Formula  Space group  Case  Theory  Remark  Result
polar o-phase of HfO2 (Pca2₁)  -  (111) film, biaxial strain ε = +3%, uniform switching, oxygen passing through the cation planes via the Pbcm structure  r2SCAN+rVV10  -  mean displacement of the anion sublattice relative to the cation sublattice 0.779 Å; effective charge of an anion over its travel -2.05 e
zinc (Zn)  P63/mmc  1/3[2-1-10](0001) slip  DFT-r2SCAN  -  magnitude of the slip vector 2.604 Å
amorphous In-Ga-Zn oxide (In:Ga:Zn = 10:1:1)  -  O atom (neighbours In at 2.10 Å (which has 4 O), In at 2.15 Å (6 O), In at 2.26 Å (6 O), In at 2.39 Å (4 O); 2.53 Å from the defect) at interstitial H (charge -1; as H on metal; nearest metals In at 1.8 Å, In at 2.7 Å, In at 2.7 Å, In at 3.1 Å and In at 3.1 Å)  HSE06 ΔSCF on r2SCAN geometries  not checked against measurements; a learned potential made the glass; usually not the lowest form at this charge; without the cell's charged background, about 0.2 eV higher per unit of positive charge  O 1s core-level shift (CLS) from the mean O binding energy in the pristine film 0.41 eV
wurtzite-type ZnO  -  stress-free, uniform polarization reversal through the layered hexagonal structure  r2SCAN+rVV10  this method missed its lab check; real films switch at far lower fields  intrinsic coercive field from the maximum slope of the switching path, forward 18.2 MV/cm; intrinsic Ec from the steepest slope of the path (backward) 18.2 MV/cm